DFT results

orthorhombic Ag1 Al5 La1 Pt1 [Imm2] by DFT-r2SCAN => ε″ (interband, 3 eV) 16, ε″ (interband, 5 eV) 6.6
cubic Ti2 V1 W1 [F-43m] by DFT-r2SCAN => ε″ (interband, 3 eV) 17, ε″ (interband, 5 eV) 13
monoclinic Hf1 P4 Y2 Zr1 [P2/m] by DFT-r2SCAN => ε″ (interband, 0.5 eV) 12, ε″ (interband, 0.75 eV) 8.1, ε″ (interband, 1 eV) 6.8, ε″ (interband, 1.25 eV) 5.3, ε″ (interband, 1.5 eV) 5.2, ε″ (interband, 2 eV) 6.7
orthorhombic Au3 Ni1 Y2 [Pmm2] by DFT-r2SCAN => ε″ (interband, 3 eV) 8.2, ε″ (interband, 5 eV) 6.2
monoclinic Pd1 Pt1 Rh6 [C2/m] by DFT-r2SCAN => ε″ (interband, 0.5 eV) 218, ε″ (interband, 0.75 eV) 92, ε″ (interband, 1 eV) 66, ε″ (interband, 1.25 eV) 52, ε″ (interband, 1.5 eV) 43, ε″ (interband, 2 eV) 28
tetragonal Cr1 Pd1 Zr2 [P4/mmm] by DFT-r2SCAN => ε″ (interband, 0.5 eV) 42, ε″ (interband, 0.75 eV) 29, ε″ (interband, 1 eV) 38, ε″ (interband, 1.25 eV) 31, ε″ (interband, 1.5 eV) 26, ε″ (interband, 2 eV) 22
orthorhombic Mg2 Pt5 Si1 [Pbam] by DFT-r2SCAN => ε″ (interband, 3 eV) 13, ε″ (interband, 5 eV) 6.7
rhombohedral N1 S1 Y2 [R-3m] by DFT-r2SCAN => ε″ (interband, 3 eV) 1.2, ε″ (interband, 5 eV) 5.1
tetragonal Au1 Ba1 Ga1 Mg2 [I4mm] by DFT-r2SCAN => ε″ (interband, 3 eV) 6.6, ε″ (interband, 5 eV) 5.2
tetragonal Al3 Ba1 Pt1 [I4mm] by DFT-r2SCAN => ε″ (interband, 0.5 eV) 41, ε″ (interband, 0.75 eV) 41, ε″ (interband, 1 eV) 50, ε″ (interband, 1.25 eV) 34, ε″ (interband, 1.5 eV) 23, ε″ (interband, 2 eV) 14
tetragonal Ge2 Pt1 Zr2 [P4/mbm] by DFT-r2SCAN => ε″ (interband, 3 eV) 15, ε″ (interband, 5 eV) 11
rhombohedral Pd1 Rh2 Sc4 Zn1 [R-3m] by DFT-r2SCAN => ε″ (interband, 3 eV) 9.0, ε″ (interband, 5 eV) 13
orthorhombic Ge2 La1 Ni5 [Immm] by DFT-r2SCAN => ε″ (interband, 3 eV) 11, ε″ (interband, 5 eV) 6.9
tetragonal Ag3 Au1 Pd4 [I4/mmm] by DFT-r2SCAN => ε″ (interband, 0.5 eV) 28, ε″ (interband, 0.75 eV) 21, ε″ (interband, 1 eV) 22, ε″ (interband, 1.25 eV) 20, ε″ (interband, 1.5 eV) 17, ε″ (interband, 2 eV) 13
orthorhombic Ag2 In9 Sr3 [Immm] by DFT-r2SCAN => ε″ (interband, 3 eV) 14, ε″ (interband, 5 eV) 3.7
tetragonal Nb2 Ru1 Ta2 [I4/mmm] by DFT-r2SCAN => ε″ (interband, 0.5 eV) 65, ε″ (interband, 0.75 eV) 58, ε″ (interband, 1 eV) 51, ε″ (interband, 1.25 eV) 47, ε″ (interband, 1.5 eV) 42, ε″ (interband, 2 eV) 29